First-principles data

1. Au₃Cu intermetallic (#221), Na_Cu defect, 1 out of 8: DFT-r2SCAN density of electronic states g(E) within roughly 0.4 eV on either side of the Fermi level 0.276 states/eV per atom
2. Ba5Ga2Sb (Fmmm), neutral Ba vacancy (site 1 of 3), 32-atom cell: DFT-PBEsol density of electronic states g(E) within roughly 0.4 eV on either side of the Fermi level 0.946 states/eV per atom